Calculated properties

Ge1 Hf1 Li1 Rh1 (F-43m) by HSE06 -> energy of formation -0.9 eV/atom
C6H6In2F2O4 (P-1), at 0.5 GPa by r2SCAN+D3(BJ)-ATM -> mean electron mass 0.95 m_e
Ruddlesden–Popper Sr4Ti3O10, at 3 GPa by r2SCAN -> lattice constant a 3.888 Å, lattice constant c 28.03 Å, density 5.126 g/cm³, mean distance to the nearest neighbour 2.099 Å, shortest distance from Sr to its first shell of neighbours 2.460 Å, longest distance from Sr to its first shell of neighbours 2.768 Å; vs experimental value: Sr4Ti3O10 (Ruddlesden-Popper, I4/mmm) at ambient pressure: a = 3.9, c = 28.1 Å
Rb2NaBi (P63/mmc), on the lattice of K2NaBi by PBEsol -> shear modulus (Hill average) 9.17 GPa, Young's modulus (Hill average) 23.48 GPa, elastic constant C11 31.57 GPa, elastic constant C12 11.80 GPa, elastic constant C13 9.59 GPa, elastic constant C33 34.90 GPa